DFT results

compound; space group; functional; result
Ca2Pd2P; C2/c, #15; DFT (r2SCAN); "minimum Pd–P interatomic distance 2.48 angstrom; minimum Ca–Pd interatomic distance 2.95 angstrom"
FeRh14Cu; Amm2, #38; DFT (r2SCAN); "minimum Fe–Rh interatomic distance 2.64 angstrom; nearest-neighbour Rh–Rh distance 2.65 angstrom; minimum Rh–Cu interatomic distance 2.66 angstrom"
Ge13Si16P3; P1; DFT (r2SCAN); "minimum Si–P interatomic distance 2.30 angstrom; nearest-neighbour Si–Si distance 2.34 angstrom; minimum Ge–Si interatomic distance 2.37 angstrom; minimum Ge–P interatomic distance 2.38 angstrom"
CaMg11Rh; C2/m, #12; DFT (r2SCAN); "minimum Mg–Rh interatomic distance 2.79 angstrom; nearest-neighbour Mg–Mg distance 2.87 angstrom; minimum Ca–Mg interatomic distance 3.52 angstrom"
Hf4ZnPN2; P-6m2, #187; DFT (r2SCAN); "minimum Hf–N interatomic distance 2.24 angstrom; minimum Hf–P interatomic distance 2.60 angstrom; minimum Hf–Zn interatomic distance 2.90 angstrom"
HfMoSi; Pnma, #62; DFT (r2SCAN); "minimum Mo–Si interatomic distance 2.50 angstrom; minimum Hf–Si interatomic distance 2.73 angstrom"
Bi12O16(PO4); I23, #197; DFT (r2SCAN); "minimum P–O interatomic distance 1.55 angstrom; minimum Bi–O interatomic distance 2.11 angstrom"
YMg11; I41/amd; DFT (r2SCAN); "nearest-neighbour Mg–Mg distance 2.95 angstrom; minimum Y–Mg interatomic distance 3.70 angstrom"
ZrNb3Sn2C2; P3m1; DFT (r2SCAN); "minimum Nb–C interatomic distance 2.21 angstrom; minimum Zr–C interatomic distance 2.29 angstrom; minimum Nb–Sn interatomic distance 2.98 angstrom"
NaGaP2S6; Fdd2, #43; DFT (r2SCAN); "minimum P–S interatomic distance 2.02 angstrom; minimum Ga–S interatomic distance 2.42 angstrom; minimum Na–S interatomic distance 2.89 angstrom"
K2Fe(PO4)2; P-3, #147; r²SCAN+U; "minimum P–O interatomic distance 1.53 angstrom; minimum Fe–O interatomic distance 1.98 angstrom; minimum K–O interatomic distance 2.67 angstrom"
AgInGa6; Pmm2, #25; DFT (r2SCAN); "nearest-neighbour Ga–Ga distance 2.69 angstrom; minimum Ag–Ga interatomic distance 2.76 angstrom; minimum In–Ga interatomic distance 2.88 angstrom"
ordered Ta2Ge0.5Si0.5C; P-6m2, #187; DFT (r2SCAN); "minimum Ta–C interatomic distance 2.20 angstrom; minimum Ta–Si interatomic distance 2.64 angstrom; minimum Ta–Ge interatomic distance 2.69 angstrom"
Sr2CaBiO6; R-3; DFT (r2SCAN); "minimum Bi–O interatomic distance 2.09 angstrom; minimum Ca–O interatomic distance 2.29 angstrom; minimum Sr–O interatomic distance 2.50 angstrom"
CsLaTeBr2; Cmcm; r²SCAN+rVV10; "minimum La–Br interatomic distance 2.91 angstrom; minimum La–Te interatomic distance 3.26 angstrom; minimum Cs–Br interatomic distance 3.55 angstrom"
TlCu2ZrF8; C2/m, #12; r²SCAN+U; "minimum Cu–F interatomic distance 1.95 angstrom; minimum Zr–F interatomic distance 2.01 angstrom; minimum Tl–F interatomic distance 2.80 angstrom"
Y4Ni3Ge8; Pmm2, #25; DFT (r2SCAN); "minimum Ni–Ge interatomic distance 2.29 angstrom; nearest-neighbour Ge–Ge distance 2.49 angstrom; minimum Y–Ge interatomic distance 3.00 angstrom"
Mg2Rh5PdB2; P4/mbm, #127; DFT (r2SCAN); "minimum Rh–B interatomic distance 2.11 angstrom; minimum Mg–B interatomic distance 2.67 angstrom; minimum Rh–Pd interatomic distance 2.67 angstrom"
Sr2DyCu2GaO7; Ima2, #46; DFT (r2SCAN); "minimum Ga–O interatomic distance 1.83 angstrom; minimum Cu–O interatomic distance 1.92 angstrom; minimum Dy–O interatomic distance 2.36 angstrom; minimum Sr–O interatomic distance 2.45 angstrom"
D022 CrNi3; -; DFT (r2SCAN); "minimum Cr–Ni interatomic distance 2.47 angstrom; nearest-neighbour Ni–Ni distance 2.47 angstrom"
AgRe4O8F13; C2, #5; r²SCAN+rVV10; "minimum Re–O interatomic distance 1.67 angstrom; minimum Re–F interatomic distance 1.83 angstrom; minimum Ag–F interatomic distance 2.57 angstrom"
ScMgCo4; F-43m; DFT (r2SCAN); "nearest-neighbour Co–Co distance 2.42 angstrom; minimum Mg–Co interatomic distance 2.84 angstrom; minimum Sc–Co interatomic distance 2.84 angstrom"
Mg2Pd3Zn4; C2/m, #12; DFT (r2SCAN); "nearest-neighbour Zn–Zn distance 2.58 angstrom; minimum Mg–Pd interatomic distance 2.62 angstrom; minimum Pd–Zn interatomic distance 2.64 angstrom"
In6IBr5; C2/m, #12; r²SCAN+rVV10; "minimum In–Br interatomic distance 3.09 angstrom; minimum In–I interatomic distance 3.38 angstrom"
ZnSn(SO4)3; R3c; DFT (r2SCAN); "minimum S–O interatomic distance 1.44 angstrom; minimum Sn–O interatomic distance 2.04 angstrom; minimum Zn–O interatomic distance 2.04 angstrom"
Lu2Ti2O5Se2; I4/mmm, #139; DFT (r2SCAN); "minimum Ti–O interatomic distance 1.80 angstrom; minimum Lu–O interatomic distance 2.39 angstrom; minimum Lu–Se interatomic distance 2.87 angstrom"
La2Pd6Ga; R-3m; DFT (r2SCAN); "minimum Pd–Ga interatomic distance 2.49 angstrom; minimum La–Pd interatomic distance 2.97 angstrom"
BiAlTe3; P21/m; r²SCAN+rVV10; "minimum Al–Te interatomic distance 2.54 angstrom; minimum Bi–Te interatomic distance 3.03 angstrom"
Ca2RhIr3Sb4; P-4m2, #115; DFT (r2SCAN); "minimum Ir–Sb interatomic distance 2.58 angstrom; minimum Rh–Sb interatomic distance 2.64 angstrom; minimum Ca–Sb interatomic distance 3.40 angstrom"
Ti6TaPt5; P2/m; DFT (r2SCAN); "minimum Ti–Pt interatomic distance 2.63 angstrom; nearest-neighbour Ti–Ti distance 2.69 angstrom; minimum Ti–Ta interatomic distance 2.76 angstrom"
ScZr2Au3; Cmmm, #65; DFT (r2SCAN); "minimum Sc–Au interatomic distance 2.82 angstrom; minimum Zr–Au interatomic distance 2.82 angstrom"
ordered Rb1.5K0.5RhO3; C2/m, #12; DFT (r2SCAN); "minimum Rh–O interatomic distance 1.76 angstrom; minimum K–O interatomic distance 2.61 angstrom; minimum Rb–O interatomic distance 2.78 angstrom"